Calculated properties

- NiSi (Pnma), Pt-O pair (Pt on Ni's site and O off-centre on a vacant Ni site), MnP type structure, 96-site supercell, 3.63 Å apart, on lattice sites 2.69 Å apart, sharing no host neighbours, O beside 3 Si: r2SCAN (remark: not checked against measurements; may include binding to the vacancy beside O; the interaction reaches far, so further shells and periodic images may matter) E_bind (> 0 attractive, < 0 repulsive) 0.090 eV
- TiO2:Be,W (rutile, 1 Be_Ti + 1 W_Ti in 16 f.u.), lowest-energy configuration found, zero stress, space group P1: r2SCAN+rVV10 (remark: not checked against measurements; the rutile cell is partly reconstructed; the rutile cell can't hold a distortion that may lower it) largest oxygen shift from the ideal position 0.28 Å
- anatase TiO2/SiO2 (001) superlattice, repeat unit of 2 then 1 cation planes, zero applied stress, space group C2/c, ideal anatase parent-cell axes, a ≤ b: r2SCAN+rVV10 (remark: not checked against measurements) a 3.599 Å, b 3.599 Å, lattice constant c 9.540 Å, V per formula unit 30.84 Å^3, largest departure of a unit-cell angle from 90° 2.5 °
- a-SiO2 at a surface coverage of 4.1 OH/nm², reaction O-H* + O-Nb(OEt)4* → (O)2Nb(OEt)3* + EtOH (later ligand exchange; following O-H* + Nb(OEt)5 → O-Nb(OEt)4* + EtOH; the grafted Nb is bonded to one O and one OH of the surface), lateral cell size 1.45 nm²: HSE06-D3(BJ)//r2SCAN+rVV10 with a ωB97M-V cluster correction (remark: not checked against measurements; one patch of a glass that a learned potential made) reaction energy ΔE with the products at infinite separation 0.81 eV, surface reaction energy before desorption of the gaseous product -0.61 eV, ΔE for desorption of the volatile product 1.42 eV
- amorphous In-Ga-Zn oxide (In:Ga:Zn = 1:3:6), O atom (bonded to 4 Zn; 2.59 Å from the defect) at an O vacancy holding one H (charge -1; as H on metal; the missing O was bonded to 1 In, 1 Ga and 2 Zn; nearest metals Zn at 1.9 Å, Zn at 2.0 Å, Ga at 2.0 Å, In at 2.2 Å and Zn at 2.8 Å): HSE06 on r2SCAN geometries (remark: such values missed their lab check; a learned potential made the glass; it may ionize in a larger cell; metals trap two of the electrons, and in HSE06 such forms are almost never as stable as charge +1; the sign means little, as η is near 1) ¹⁷O quadrupolar coupling constant C_Q 1.61 MHz
- adsorbate-free β-phase Ga2O3(010), ordered monolayer of the thiol C12H26S (R-SH → RS* + H*, R = dodecyl, H* on a surface anion), molecules packed at 1.46 per nm², 1 to a cell: optB88-vdW on rev-vdW-DF2 geometries (remark: not checked against measurements; the uncoated surface has a lower, rebuilt form) reaction energy per molecule relative to the uncoated surface and gas-phase molecules (negative = favorable) -4.12 eV
- monoclinic HfO2 (P21/c), Si on Hf's site next to interstitial Cu, charge 0, spin 1/2, about C1 symmetry, nucleus: Hf with 7 O at 2.04 to 2.24 Å, 5.13 Å from the atom with the most spin: PBEsol on HSE06 geometries ∫(ρ↑ − ρ↓) dV over the atom's Voronoi cell 0.007 electrons
- reaction Ta(CH3)3Cl2(g) + (CH3)2NNH2(g) → TaN(s) + HCN(g) + H2(g) + 4 CH3(g) + 2 HCl(g): rev-vdW-DF2 (remark: this method missed its lab check, putting depositions too far uphill) ΔE_elec of reaction 6.99 eV, Gibbs free energy of reaction at 200 °C and 1 bar partial pressure of each gas 2.15 eV, Gibbs free energy of reaction at 300 °C and 1 bar partial pressure of each gas 1.33 eV, Gibbs free energy of reaction at 400 °C and 1 bar partial pressure of each gas 0.51 eV
- thermal ALD of TiSi2 on Si/Ti-terminated C54-TiSi2(131) (axes a < b < c) from Ti(N(CH3)2)2Cl2, then SiH2Cl2, doses: 10 Pa for 2 s then 100 Pa for 10 s, with 5 s purges: a mean-field microkinetic model on optB88-vdW//rev-vdW-DF2 (worse than guessing on published processes) (remark: this model missed its lab check; growth from the precursor alone may be false; the model has no sink for the precursor's carbon, so any that stays limits growth; some by-products' volatility is assumed; saturation is unsure, as dense layers rebuild the surface; no growth of TiSi2, with solid SiC favoured; that may be false, as this functional puts deposition too far uphill) net growth per cycle of silicon at a deposition temperature of 100 °C 0.00 atoms/nm², net growth per cycle of titanium at a deposition temperature of 100 °C 0.00 atoms/nm², net growth per cycle of silicon at a deposition temperature of 300 °C 0.013 atoms/nm², net growth per cycle of titanium at a deposition temperature of 300 °C 0.0065 atoms/nm²
- H at an interstitial site in amorphous In-W oxide (In:W = 14:1 at. ratio), realization no. 1 of the 156-atom cell: r2SCAN + transition-state theory (remark: a learned potential made the glass; not checked against measurements) D_H/D_D at 100 °C 2.8, D_H/D_D at 200 °C 2.1, D_H/D_D at 300 °C 1.8, D_H/D_D at 400 °C 1.7
- amorphous Ga-Zn-O with Ga:Zn = 5:1, O atom (bonded to 3 Ga; to 4 Ga without the defect; 3.84 Å from the defect) at interstitial H (charge +1; as a hydroxyl; nearest metals Ga at 2.4 Å, Ga at 2.4 Å, Ga at 2.4 Å, Ga at 2.5 Å and Ga at 2.9 Å): r2SCAN (remark: not checked against measurements; a learned potential made the glass; without the cell's charged background, about 0.2 eV higher per unit of positive charge; with the core hole its sign may differ) initial-state O 1s core-level shift (CLS) from the mean O binding energy in the defect-free film 0.95 eV, O 1s binding energy shift without final-state effects, relative to the same atom in the absence of the defect 0.04 eV
- amorphous In-Ga-O with In:Ga = 3:1, In atom (bonded to 5 O; to 6 O without the defect; 2.58 Å from the defect) at an O vacancy (charge 0; the missing O was bonded to 4 In; nearest metals In at 1.8 Å, In at 2.0 Å, In at 2.4 Å, In at 2.6 Å and In at 3.3 Å): r2SCAN (remark: not checked against measurements; a learned potential made the glass; it may ionize in a larger cell; with the core hole its sign may differ) initial-state In 1s core-level shift (CLS) from the mean In binding energy in the defect-free film 0.25 eV, In 1s binding energy shift without final-state effects, relative to the same atom in the absence of the defect 0.37 eV
- decomposition of adsorbed Ir(acac)3 to adsorbed Ir(acac)2 and adsorbed acetylacetonate on the iridium (211) surface precovered with 4.4 aluminum atoms per square nanometer, 1.82 nm² cell, acac: acetylacetonate: optB88-vdW//rev-vdW-DF2 (remark: the same calculation in rev-vdW-DF2 missed its lab check on clean surfaces' barriers; DFT didn't follow the whole path; the clean surface's value is doubtful) change in apparent activation energy relative to the clean surface, both measured from the gas phase -0.04 eV
- amorphous In-Zn-O with In:Zn = 1:1, In atom (with a share of the trapped electrons; neighbours O at 2.16, 2.18, 2.23, 2.24 and 2.25 Å; nearest metal Zn at 2.92 Å; 1.94 Å from the defect) at an O vacancy with one H 3.4 Å away (charge -1; as H on metal; the missing O was bonded to 3 In and 1 Zn; the metals nearest to the vacant site are Zn at 1.6 Å, In at 1.9 Å, In at 1.9 Å, In at 2.8 Å and In at 3.4 Å): r2SCAN ΔSCF (remark: not checked against measurements; a learned potential made the glass; it may ionize in a larger cell; metals trap two of the electrons, and in HSE06 such forms are almost never as stable as charge +1; without the cell's charged background, about 0.2 eV higher per unit of positive charge) indium 3d core-level binding energy minus its mean value in the film without defects -0.68 eV
- β-Si3N4(0001) (NH2: 6.0 nm⁻², NH: 6.0 nm⁻²), band of the antisymmetric N-H stretch of hydrogen-bonded NH2 bonded to Hf and Si (one mode per cell) at the reacting site before the step N-H* + N-HfCl3* → (N)2HfCl2* + HCl (earlier: HfCl4 binds at N-H and loses Cl as HCl), A_cell = 1.5 nm²: r2SCAN+rVV10 (remark: not checked against measurements) I_IR per cell (E ⊥ surface) 23 km/mol
- aqueous conversion of [Hf(C8H4O4)(OH)2(H2O)3] (capped trigonal prismatic, singlet, ligand bound by 2 carboxyl O) to [Hf(C8H4O4)(OH)2(H2O)2] (octahedral, singlet, ligand bound by 2 carboxyl O), balanced by liquid water; ligand, in any protonation state: phthalate: ωB97M-V/SMD//B3LYP-D4 with 12 explicit outer waters and a learned potential's vibrations (remark: not checked against measurements; unsure by about 10 kJ/mol) standard free energy change ΔG° at 25 °C 5.0 kJ mol⁻¹
- reaction Hf(NH3)Cp2Cl* → Hf(NH3)Cp2* + Cl* on Hf/N-terminated HfN(100): optB88-vdW//rev-vdW-DF2 (remark: this method puts whole depositions too far uphill) reaction energy E_rxn, non-interacting separate adsorbates -1.09 eV
- a-SiOₓ with x = 1.5 and one extra Co atom, q = 0, ensemble mean over amorphous models, lowest-energy site in each: HSE06 on r2SCAN geometries (remark: not checked against measurements; the glass is a bond-switching model) solution energy relative to a free cobalt atom -1.13 eV
- polar orthorhombic (Pca21) HfO2 with Si on 3.12% of the cation sites and Ce on 3.12% of the cation sites, all stresses relaxed to zero, one SQS model Hf30SiCeO64, homogeneous (not domain-wall) switching with polar and spacer layers swapped: r2SCAN+rVV10 (remark: another path to the same state is lower) saddle-point volume per cation site 35.09 Å^3, calculated band gap E_g (at the transition state) 2.61 eV
- amorphous Ga-Zn-O with Ga:Zn = 1:2, O atom (bonded to 1 Ga and 2 Zn; 1.67 Å from the defect) at interstitial H (charge +1; as a hydroxyl; nearest metals Zn at 2.4 Å, Ga at 2.4 Å, Zn at 2.5 Å, Zn at 2.7 Å and Ga at 2.9 Å): r2SCAN (remark: such values missed their lab check; a learned potential made the glass; the sign means little, as η is near 1) ¹⁷O quadrupolar coupling constant C_Q -2.59 MHz, η (EFG) 0.99
- gaseous MgCl(NiPr2), name: chloro(diisopropylamido)magnesium: binary-encounter-Bethe (BEB) theory on G0W0 levels//ωB97X-D3(BJ) (remark: not checked against measurements) energy of the electron-impact ionisation cross-section maximum 70 eV
- regular Si-O bond near the interface of SiO2 on Si(001), 0.7 Å into the amorphous SiO2 from interface 1, total charge 0, reaction: among the atoms of Si-O + HF, a step that breaks F-H and forms Si-F and O-H: r2SCAN+rVV10 (remark: one path at one site in one model; the reactants have a lower arrangement; not checked against measurements) ΔE_IS vs. neutral site + HF(g) -0.21 eV
- GaAs (gallium monoarsenide), antisite Ga on the As sublattice, spin magnetic moments of 3 and 2 μB in charge states +1 and 0, respectively: HSE06 (remark: the spin is unsure; such values missed their lab check) ΔE_rel at q = +1, initial geometry q = 0 0.23 eV, Huang–Rhys factor on the q = +1 potential energy surface, starting from the q = 0 structure 14, effective phonon energy ħΩ in charge state +1, along the +1/0 configuration coordinate 16 meV, ΔE_rel at q = 0, initial geometry q = +1 0.28 eV, Huang–Rhys factor on the q = 0 potential energy surface, starting from the q = +1 structure 14, effective phonon energy ħΩ in charge state 0, along the +1/0 configuration coordinate 19 meV
- reaction Ru(C2H5)Cp(CO)2* → RuCp(CO)2* + C2H5* on Ru(10-15) precovered with 8.9 CO per nm², lateral cell area: 1.69 nm²: harmonic transition-state theory on rev-vdW-DF2 (remark: this method missed its lab check on clean surfaces' barriers; the barrier may be far too high, as the path may not begin at the reactant's lowest pose; any barrier to entering the layer is left out; may be too fast, as any rise to the separated fragments isn't counted) log10 of the reactive sticking probability at 300 °C, assuming no blocking by the layer 0.0
- InP (indium monophosphide), pair made of a Cd atom occupying an In lattice site and antisite P on the In sublattice, charge -1, C1 symmetry, local vibrational mode: the highest of 10: r2SCAN harmonic vibrational wavenumber 412 1/cm, ω_harm (64-site cell, 1 k-point) 413 1/cm
- C (carbon) (Fd-3m), substitutional Na dopant, charge -2, spin 1/2, about C3v symmetry, nucleus: C with 4 C at 1.52 to 1.55 Å, 2.23 Å from the atom with the most spin, mean of 3 alike: DD-PBE0 on HSE06 geometries isotropic ¹³C hyperfine coupling constant 42.8 MHz, dipolar part of the ¹³C hyperfine interaction, (A∥ − A_iso)/2 4.43 MHz, ∫(ρ↑ − ρ↓) dV over the atom's Voronoi cell 0.038 electrons
- Al6Re (Cmcm), interstitial N next to a vacancy of Re: r2SCAN (remark: another form has nearly the same energy) Ω_rel (supercell size: 224 sites) 2.2 Å^3, nearest defect atom–Al distance 1.84 Å, distance from the N defect atom to the center of the vacant site 2.39 Å
- gaseous GaCl3(NMe3), name: trichloro(trimethylamine)gallium: binary-encounter-Bethe (BEB) theory on G0W0 levels//ωB97X-D3(BJ) (remark: this method missed its lab check) peak electron-impact total ionization cross section (TICS) 23.5 Å²
- cubic BAs (F-43m), Be on B's site next to interstitial H, in its lowest form at each charge: HSE06 (remark: the pair may not be bound; not checked against measurements) relaxation volume in charge state -2 with the Fermi level at the valence band maximum 11.8 Å^3, relaxation volume of the defect with charge -2, electron chemical potential at the CBM 14.0 Å^3, minimum dE_f/dε over defect orientations for biaxial tensile strain in the (001) plane, q = -2, E_F at the VBM -167 meV/%, maximum dE_f/dε over defect orientations for biaxial tensile strain in the (001) plane, q = -2, E_F at the VBM -158 meV/%, strain sensitivity of the defect formation energy under [110] uniaxial tensile stress, signed minimum over orientations (q = -2, Fermi level at VBM) -110 meV/%, upper limit over orientations of the formation energy vs. tensile strain slope, uniaxial stress along [110], charge -2, Fermi energy at the valence band edge -53 meV/%
- H at an interstitial site in amorphous In-Si oxide (In:Si = 14:1 at. ratio), charge +1 (hydroxyl), O–In bond lengths 2.16, 2.21 and 2.32 Å, H to next O 1.93 Å: r2SCAN (remark: a learned potential made the glass; this method's wavenumbers just missed their lab check) ν_O-H (harmonic) 3631 1/cm, R_O-H 0.972 Å, Bader net charge on hydrogen 0.62 e
- loss of one H atom from adsorbed CH3CH2CHC to the Rh(100) surface, leaving CH3CHCHC* and H*: harmonic transition-state theory on r2SCAN+rVV10//rev-vdW-DF2 (remark: the same calculation in rev-vdW-DF2 missed its lab check on barriers) log10 k_fwd (s⁻¹) at 200 °C 9.5, log10 k_fwd (s⁻¹) at 300 °C 10.1, log10 k_fwd (s⁻¹) at 400 °C 10.5, log10 k_b (s⁻¹ per site, unit coverages) at 300 °C 6.5
- tetragonal germanium oxide, C atom occupying an O lattice site: HSE06 (remark: an unsure finite-size correction; the host's gap may be too narrow) (+6/+4) charge transition level above the VBM 1.44 eV, (+6/+4) charge transition level below the CBM 2.33 eV